compound & space group & functional & rms displacement along one axis at 298 K (Hf) [Å] & rms displacement along one axis at 298 K (Ge) [Å] & rms displacement along one axis at 298 K (O) [Å] \\
\hline
HfGeO4 & I41/a & r2SCAN meta-GGA & 0.052 & 0.055 & 0.069 \\